{"formula": "LiNi2Pd9Te2", "sg": "P4/mmm, No. 123", "xc": "r2SCAN", "theoretical density [g/cm3]": 9.78, "ΔE vs. competing phases [meV per atom]": 71, "atomization energy per atom [eV atom⁻¹]": 3.93, "electronic DOS g(EF) [per eV per atom]": 0.35}
{"formula": "GeSc2Sn", "sg": "C2/m, No. 12", "xc": "r2SCAN", "formation energy from the elements [eV atom⁻¹]": -0.8}
{"formula": "Cl7SbZn", "sg": "P2_1/c, No. 14", "xc": "r2SCAN+rVV10", "magnetization M [μB/atom]": 0.0}
{"formula": "O5Pb2Ti", "sg": "Ima2, No. 46", "xc": "r2SCAN", "magnetization M [μB/atom]": 0.0}
{"formula": "pyrochlore Mn2O7Sc2", "xc": "r2SCAN", "incompressibility [GPa]": 230}
{"formula": "B8ScTa2Ti", "sg": "Pmmm, No. 47", "case": "(1 1 2) slab", "xc": "r2SCAN", "E_surf [J m⁻²]": 2.7}
{"formula": "ZnGeSb2", "sg": "Pmma", "case": "(101) surface", "xc": "r2SCAN+rVV10", "E_surf [J m⁻²]": 0.7}
{"formula": "GeIr2O7", "sg": "C2/c", "xc": "r2SCAN+rVV10", "theoretical density [g/cm3]": 9.38, "ΔE vs. competing phases [meV per atom]": 54, "atomization energy per atom [eV atom⁻¹]": 5.03, "electronic DOS g(EF) [per eV per atom]": 0.20}
{"formula": "NaGaCr2O4", "sg": "P21/m", "xc": "r2SCAN+U", "theoretical density [g/cm3]": 4.60, "ΔE vs. competing phases [meV per atom]": 190}
{"formula": "Ca3O4Sn", "sg": "P2_1/m, No. 11", "xc": "r2SCAN", "volume per atom [Å³/atom]": 16}
{"formula": "O6ScTi3", "sg": "Ia-3, No. 206", "case": "u: 4.3, double counting: following, bands: r2scan, kelvin: 600", "xc": "r2SCAN+DMFT at 600 K with U = 4.3 eV, paramagnetic", "band gap of the paramagnetic state from DMFT [eV]": 0.0, "largest dynamically screened local magnetic moment along a single axis in the paramagnetic phase (DMFT) [μB]": 0.90, "largest equal-time local moment along one axis in DMFT [μB]": 1.32}
{"formula": "As2Rh5Sr", "sg": "Immm, No. 71", "xc": "r2SCAN", "formation energy from the elements [eV atom⁻¹]": -0.6}
{"formula": "chalcopyrite AlCuTe2", "case": "(1 0 2) slab", "xc": "r2SCAN", "E_surf [J m⁻²]": 0.5}
{"formula": "Al2WN4", "sg": "R-3", "xc": "r2SCAN", "theoretical density [g/cm3]": 5.36, "ΔE vs. competing phases [meV per atom]": 54, "atomization energy per atom [eV atom⁻¹]": 5.98}
{"formula": "Ba2KMoNb2O9", "sg": "P-3m1, No. 164", "xc": "HSE06", "computed direct band gap [eV]": 1.31}
{"formula": "MnInAl2", "sg": "P4/nmm", "xc": "r2SCAN", "formation energy from the elements [eV atom⁻¹]": -0.2}
{"formula": "GeO6Sn2", "sg": "P2_12_12, No. 18", "xc": "r2SCAN+rVV10", "magnetization M [μB/atom]": 0.0}
{"formula": "In2N4SrZr", "sg": "P3m1, No. 156", "xc": "r2SCAN", "theoretical density [g/cm3]": 6.39, "ΔE vs. competing phases [meV per atom]": 30, "atomization energy per atom [eV atom⁻¹]": 4.74, "electronic DOS g(EF) [per eV per atom]": 0.03}
{"formula": "Be2C2Ta", "sg": "P-3m1, No. 164", "xc": "r2SCAN", "formation energy from the elements [eV atom⁻¹]": -0.4}
{"formula": "Cu2FeHf", "sg": "P-4m2, No. 115", "xc": "r2SCAN", "remark": "the magnetic order is undecided", "magnetization M [μB/atom]": 0.4}
{"formula": "Co7Al", "sg": "Im-3m", "xc": "r2SCAN", "magnetization M [μB/atom]": 1.6}
{"formula": "AlBCoCrSe6", "sg": "P-3, No. 147", "xc": "r2SCAN+rVV10", "remark": "the magnetic order is undecided", "magnetization M [μB/atom]": 0.3}
{"formula": "Be2Co3Fe3", "sg": "P4mm, No. 99", "xc": "revTPSS", "formation energy from the elements [eV atom⁻¹]": -0.1}
{"formula": "Ca5CdNiSe7", "sg": "R3m, No. 160", "xc": "r2SCAN", "magnetization M [μB/atom]": 0.0}